Simulation summary

When the near-interfacial N_Si defect with H incorporated in Si4O5N2-on-Si(001) (depth in Si = 3.9 Å, relative to interface 1) is calculated with r2SCAN meta-GGA (remark: one site in one model; this method missed its lab check), the relaxed Si-H bond length, charge 0 is 1.479 Å, the harmonic ν(Si-H) at charge state 0 is 2231 cm⁻¹, the anharmonically corrected Si-H stretching frequency, q = 0 is 2154 cm⁻¹, the harmonic ν(Si-D) at q = 0 is 1605 cm⁻¹ and the anharmonic Si-deuterium stretching vibrational frequency in the 0 charge state is 1565 cm⁻¹.